Simulation summary

compound	symmetry	functional	bulk modulus K [GPa]
Pt2Si	Fm-3m	r2SCAN	230
W4S2Se3Te3	P3m1	rVV10	48